1. AsGa$_{2}$Sb (space group Pmn2$_{1}$, no. 31), SL with (m, n) = (2, 2): GGA-PBEsol average volume per atom 25.5 Å^3/atom